We ran GGA-PBE on the SnHfGe2(11-20) surface [R3m] (8.7 Å thick) (remark: doubtful: the cells may differ in a second way, such as a distortion that only some of them made, so their differences needn't come from the stated change) and found that its surface energy is -0.23 J m⁻².

When the cristobalite-like germanium diselenide(110) surface [I-42d] (8.2 Å thick) is calculated with r²SCAN (remark: doubtful: it includes the strain energy of another functional's geometry), the surface energy is 0.49 J m⁻².

When the BiCuSeO(100) surface [P4/nmm] (9.7 Å thick) is calculated with TPSS (remark: doubtful: it includes the strain energy of another functional's geometry), the surface energy is 0.51 J m⁻².

We ran PET-MAD-S 1.6 (machine-learned potential) on the (100) surface of CaHgF4 [Cmmm] (10.9 Å film) and found that its surface energy is 0.40 J m⁻².